{"compound": "Sc4Ir3Ni", "space_group": "I4/mmm", "system": "Fe substituting for Ir (site 1 of 2), 1 in 12", "method": "GGA-PBEsol", "ΔE_sub [eV]": 1.86}
{"compound": "HfZrS3Se", "space_group": "C2/m", "system": "sheet, 3 layers", "method": "r²SCAN+D3(BJ)", "E_vac − E_CBM [eV]": 5.29}
{"compound": "Ga8N3P3Sb2", "space_group": "Pm", "system": "neutral Ga-on-Sb antisite (site 1 of 2), 32-atom cell, from the pure elements", "method": "r²SCAN", "energy of formation [eV]": 0.53}
{"compound": "ordered Zr0.25Ti0.75N", "space_group": "Pmmm", "method": "vdW-DF2", "density of states N(E) averaged over approximately E_F ± 0.4 eV [states/eV per atom]": 0.437}